Task: estimate the PBEsol on r²SCAN+rVV10 geometries result for a vacant O site at the (11$\bar{2}$0)-oriented 180° domain wall in w-ZnO (the armchair inversion boundary, charge 0, one defect per 116 Å² of wall) (remark: not checked against measurements).
Answer: binding energy to the wall (positive if they attract) 0.101 eV and size of its energy difference between the two domains 0.000 eV

Q: What does r²SCAN on HSE06 geometries give for Al on Sn's site next to Al on Sn's site in rutile SnO2 (P42/mnm) (charge 0, spin 1, about C1 symmetry, nucleus: Al with 6 O at 1.84 to 2.12 Å, part of the defect, 2.12 Å from the atom with the most spin) (remark: the sign means little, as η is near 1)?
A: The quadrupole coupling eQVzz/h of ²⁷Al is 3.79 MHz.

Task: estimate the hybrid DFT (HSE06) result for V_Ga near the interface of SiO$_{2}$ on the polar faces of GaN (1.2 Å into the GaN from interface 2, the N face, (000-1), of GaN against SiO2, at a site bonded to 4 N) (remark: one site in one model; includes a wider rearrangement of the stack; not converged with the cell's size; this method missed its lab check).
Answer: effective correlation energy U (charge +3) 1.57 eV, effective correlation energy U (charge +2) 0.39 eV and effective correlation energy U (charge +1) 0.12 eV

Task: estimate the DD-PBE0 on r²SCAN geometries result for an extra Rh atom in densified amorphous SiO2 (mean over cells' lowest sites) (remark: not checked against measurements; the glass is a bond-switching model).
Answer: transition level above valence band (+3/+2) 0.96 eV, transition level above valence band (+2/+1) 3.27 eV, transition level above valence band (+1/0) 6.56 eV and transition level above valence band (0/-1) 7.51 eV

Q: What does r²SCAN+rVV10 give for NaCl-type Zn$_{0.67}$Mg$_{0.33}$O with sodium substituting for 8.33% of the cations and charge-balancing vacancies at 4.17% of the oxygen positions (stress-free, one quasi-random Zn28Mg16Na4O46 cell)?
A: The volume per cation site is 19.32 Å³.

Q: What does HSE06-D3(BJ)//r²SCAN+rVV10 with a ωB97M-V cluster correction give for the etch step (*Ge)2(*GeCl)GeCl + HF(g) → (*Ge)2GeClF + *GeHCl (HF breaking the Ge-Ge dimer bond) on Cl-Ge(100) surface (2×1, 1 Cl on each dimer atom) (1.28 nm² cell) (remark: r2SCAN+rVV10 missed its lab check on barriers)?
A: The activation barrier (from the adsorbed state) is 1.65 eV and the overall barrier (largest rise from any state to a later one) is 1.65 eV.

Task: estimate the HSE06 on r²SCAN+rVV10 geometries result for a polar o-phase (Pca21) ZrO$_{2}$ (001) film with 2 layers of metal ions and vacuum on both sides (polar axis c, 1×2 cell, with 1 × (O²⁻ added on the positive face and O²⁻ taken off on the negative face) per 53 Å² cell, faces named by its polarization as cut) (remark: not checked against measurements; the film left that phase as it relaxed, and what it became depends on the search; rough, as the bare film leaves this phase).
Answer: energy change from the bare film (per pair of charges put on the faces, negative if favorable) -0.933 eV

Task: estimate the r²SCAN+rVV10//rev-vdW-DF2 result for the reaction Ru(CH3)Cp(CO)2* → Ru(cyclo[CCHCHCHCH])(CH3)(CO)2* + H* on Ru(0001) precovered with 10.1 H per nm² (1.59 nm² cell) (remark: the same calculation in rev-vdW-DF2 missed its lab check on clean surfaces' barriers; the search may have missed a lower arrangement of the layer).
Answer: activation barrier from the adsorbed reactant 0.44 eV, energy of the transition state relative to the gas-phase reactant -2.53 eV and energy of the transition state less that on the clean surface, both relative to the gas 0.62 eV

Task: estimate the DFT (r2SCAN) result for TiSi$_{2}$ (Cmcm) (C49 structure, axes a < c < b, in shear on (010) along [100], other stresses relaxed) (remark: not checked against measurements; approximate; only a few wavevectors were tested).
Answer: true stress at the first instability (an elastic one) 16.8 GPa and engineering shear strain at the first instability 19.8 %

Task: estimate the r²SCAN+rVV10 result for one Ne atom on free-standing monolayer h-BN with a 16-atom hole (four rings, fused as in pyrene) whose 10 rim atoms each carry one H (the relaxed defect's two sides differ, and one is called the upper) (remark: r2SCAN+rVV10 missed its lab check on the few such cases measured).
Answer: adsorption energy (in its physisorption well on the way in from above, negative if bound) -0.065 eV

Task: estimate the ωB97M-V/SMD//B3LYP-D4 result for the second transition state of water attack on the GeO$_{2}$ model cluster Ge(OGeH$_{3}$)$_{2}$(OH)-OGeH$_{3}$ in aqueous solution (Ge–O cleavage pathway) (3 further explicit waters, in pure water, associative path; at this point: Ge-O breaks).
Answer: Ge-O Wiberg bond order (bond to the leaving group) 0.17, intrinsic atomic orbital charge on the central Ge 1.72 e and intrinsic atomic orbital charge on the leaving O -0.82 e

Task: estimate the hybrid DFT (HSE06) result for Ni at the Al position ($\mathrm{Ni_{Al}}$) in wurtzite AlN (charge -1, spin 1, about Cs symmetry, nucleus: Al with 4 N at 1.86 to 1.90 Å, 3.04 Å from the atom with the most spin).
Answer: quadrupole coupling eQVzz/h of ²⁷Al -2.42 MHz, field-gradient asymmetry η 0.31, net spin on the atom (in its Voronoi cell) 0.002 electrons, net s spin on the atom (in its PAW sphere) 0.001 electrons and net d spin on the atom (in its PAW sphere) 0.001 electrons

Q: What does hybrid DFT (HSE06) give for a C dangling bond (backed by three Si) with B in place of the C near the interface of Al2O3 on 4H-SiC(0001) (1.1 Å into the 4H-SiC from interface 2, the C face, (000-1), of 4H-SiC against Al2O3) (remark: one site in one model; this method missed its lab check)?
A: The isotropic B-11 hyperfine coupling of the atom with the most spin (charge state -1) is 109.6 MHz.

Task: estimate the rev-vdW-DF2 result for the band of the symmetric N-C stretch of CH3 bonded to N (one mode per cell) at the reacting site before the step O-H* + O-SiMe2(NMe2)* → (O)2SiMe2* + HNMe2 (earlier: SiMe2(NMe2)2 binds at O-H and loses NMe2 as HNMe2) on amorphous InGaZnO$_{4}$ surface with 6.9 OH groups per nm² (1.2 nm² cell) (remark: one small patch, and a learned potential made the glass).
Answer: mean length of the stretching bonds 1.472 Å

Task: estimate the optB88-vdW//rev-vdW-DF2 result for the surface reaction CH$_{3}$CH(CH$_{3}$)OH* → CH$_{3}$C(CH$_{3}$)OH* + H* on the (111) face of iridium at an initial methylcyclopentadienyl (MeCp) coverage of 1.9 nm⁻² (1.61 nm² cell) (remark: the same calculation in rev-vdW-DF2 missed its lab check on clean surfaces' barriers).
Answer: activation barrier from the adsorbed reactant 0.79 eV

Task: estimate the hybrid DFT (HSE06) result for In substituting for Hf near the a-HfO$_{2}$/a-In$_{3}$GaZn$_{2}$O$_{8}$ interface (0.0 Å into the amorphous In3GaZn2O8 from interface 1, at a site bonded to 6 O) (remark: one site in one model; shallow levels aren't counted).
Answer: stable charge with the Fermi level at the VBM of amorphous In3GaZn2O8 1 e and stable charge with the Fermi level at the CBM of amorphous In3GaZn2O8 -1 e

Q: What does RPBE at r²SCAN's lattice give for a C–Sr defect pair ($\mathrm{C_{O}}$–$\mathrm{Sr_{Hf}}$) in ordered Hf$_{0.5}$Zr$_{0.5}$O$_{2}$ (Pc) (polar orthorhombic phase, Hf and Zr in alternate (001) planes, charge 0, at a 3-fold site of O, C1 symmetry) (remark: the structure may be metastable in r2SCAN)?
A: The mean distance from C to 2 O neighbours (for the defect's C) is 1.508 Å.

Q: What does DFT (LDA) give for Be/Zr co-doped zinc-blende AlN (8.33% Be and 8.33% Zr, as fractions of cation sites) (stress-free, one quasi-random Al40Be4Zr4N48 cell) (remark: not checked against measurements)?
A: The energy relative to the wurtzite phase is 43.6 meV per formula unit.

Task: estimate the hybrid DFT (HSE06) result for F on O's site next to Sc on Hf's site in HfO2 (Pca21) (charge +1, spin 1/2, on the O site with 3 Hf at a mean 2.10 Å, about C1 symmetry, nucleus: O with 3 Hf at 2.03 to 2.23 Å, 2.56 Å from the atom with the most spin) (remark: a lower, rearranged state exists; the electron may be partly the host's own).
Answer: isotropic ¹⁷O hyperfine coupling a -15.7 MHz, axial ¹⁷O hyperfine coupling b (A∥ = a + 2b) -17.1 MHz, quadrupole coupling eQVzz/h of ¹⁷O 2.20 MHz, field-gradient asymmetry η 0.81, net spin on the atom (in its Voronoi cell) 0.099 electrons and net s spin on the atom (in its PAW sphere) 0.003 electrons

Q: What does r²SCAN with semicore states give for an O atom (bonded to 3 In at 2.07 to 2.19 Å) in amorphous oxide of In and Zn in the atomic ratio 1:2 (defect-free, quenched sample 6) (remark: such values missed their lab check; a learned potential made the glass)?
A: The quadrupole coupling C_Q of ¹⁷O is 4.62 MHz.

Task: estimate the DFT (r2SCAN) result for sodium on the cadmium sublattice at the Cd-core 30° Shockley partial dislocation in CdTe (F$\bar{4}$3m) (Burgers vector 1/6⟨112⟩, line along ⟨110⟩, glide plane (111), core structure: glide set, unreconstructed, one defect per 18.5 Å of line).
Answer: distance from Na to its nearest atom (at the core, charge -1) 2.99 Å, Löwdin charge of Na (at the core, charge -1) 0.60 e, distance of its best site from the core's centre (charge -1) 0.4 Å and excess Voronoi volume of its best site in the clean core (charge -1) 15.4 %

Q: What does DD-r²SCAN give for a Te-vacancy complex ($\mathrm{Te_{Si}}$–$\mathrm{Va_{Si}}$) in Si-I (in its lowest form at each charge)?
A: The lowest principal value of the elastic dipole (positive if it expands the crystal) (charge +1, Fermi level at the valence band top) is -14.0 eV, the middle principal value of the elastic dipole (positive if it expands the crystal) (charge +1, Fermi level at the valence band top) is 1.8 eV and the highest principal value of the elastic dipole (positive if it expands the crystal) (charge +1, Fermi level at the valence band top) is 5.9 eV.

Q: What does r²SCAN with HSE06 band edges give for Co in an interstitial position ($\mathrm{Co_{i}}$) in Al$_{2}$MgO$_{4}$ spinel (Fd$\bar{3}$m) (in the growth that favours it most, with chemical potentials relative to the elements of 0 eV for Co) (remark: a lower state may be missing; an unsure finite-size correction; not checked against measurements)?
A: The formation energy with Fermi level at valence band top (charge +4) is -4.36 eV and the formation energy with Fermi level at valence band top (charge +3) is -4.02 eV.

Task: estimate the r²SCAN+rVV10//rev-vdW-DF2 result for the reaction Zr(N(CH3)2)3(Cp)* + H* → Zr(N(CH3)2)2(Cp)* + HN(CH3)2* on Al-terminated D023-ZrAl3(110) (remark: this method puts whole depositions too far uphill).
Answer: reaction energy (each species adsorbed separately) -1.53 eV